Computed values

Within LAK ΔSCF on r²SCAN geometries, amorphous gallium zinc oxide with an atomic Ga:Zn ratio of 1:5 (non-defective cell, melt-quench realization 4) (remark: such values missed their lab check; a learned potential made the glass) is found to have an offset of the mean oxygen 1s minus gallium 2p binding-energy difference from the crystalline beta-Ga<sub>2</sub>O<sub>3</sub> value of -0.16 eV and a shift in the average binding-energy separation (O 1s minus Zn 2p) with respect to crystalline ZnO of -0.28 eV.
Within LAK ΔSCF on r²SCAN geometries, amorphous In-Ga-Zn-O (In:Ga:Zn = 2:1:3) (without defects) (remark: such values missed their lab check; a learned potential made the glass) is found to have a shift in the mean O 1s − Ga 2p binding-energy difference vs. crystalline β-Ga<sub>2</sub>O<sub>3</sub>, averaged over 7 quenched samples of -0.36 eV, a Δ⟨BE(O 1s) − BE(Ga 2p)⟩ vs. crystalline β-Ga<sub>2</sub>O<sub>3</sub>, lowest of 7 quenched samples of -0.55 eV, a Δ⟨BE(O 1s) − BE(Ga 2p)⟩ vs crystalline β-Ga<sub>2</sub>O<sub>3</sub>, max over 7 quenched samples of -0.20 eV, a 1σ spread of the change in the mean binding energy difference (O 1s − Ga 2p) across 7 quenched samples of 0.14 eV, a change in the mean O 1s − In 3d binding-energy difference relative to crystalline In<sub>2</sub>O<sub>3</sub>, mean over 7 quenched samples of 0.04 eV and a shift of the mean BE(O 1s) − BE(In 3d) versus crystalline In<sub>2</sub>O<sub>3</sub>, minimum over 7 quenched samples of -0.08 eV.